DFT results

crystal; space group; system; functional; remark; softest optical mode frequency at q = 0 (negative if unstable) [cm⁻¹]
Hg2STe; P3m1; -0.5% biaxial strain in the (0001) plane; PBEsol; -; 14.89
cubic perovskite CsCaCl₃; Pm3̄m; +3% (110) biaxial strain; PBEsol; -; 25.84
Si₂N₂O; Cmc2₁; -3% (010) biaxial strain; r2SCAN; -; 205.6
Ga₅Al₂NAs₆; Cm; -; GFN1-xTB (tight binding); doubtful; 26.55
KScHf₂O₆; I4̄2m; -; MACE-MPA-0 (machine-learned potential); -; -220.4
Cd₃Hg₃Zn₂Se₈; Cmm2; +1.6% (001) biaxial strain; r2SCAN; -; 18.93
wurtzite ZnSe; P63mc; -; PET-OMat-S (machine-learned potential); -; 53.10
Mg₂TiSiO₆; R3; -; PBEsol; -; 239.5